Computed values

Crystal & Symmetry & Functional & ε2^inter(0.5 eV) & ε2^inter(0.75 eV) & ε2^inter(1 eV) & ε2^inter(1.25 eV) & ε2^inter(1.5 eV) & ε2^inter(2 eV) \\
\hline
CaCu2Sn2 & C2/m, no. 12 & r2SCAN & 19 & 19 & 18 & 14 & 14 & 17 \\
MgIr3 & Imm2, no. 44 & r2SCAN & 52 & 49 & 44 & 43 & 46 & 29 \\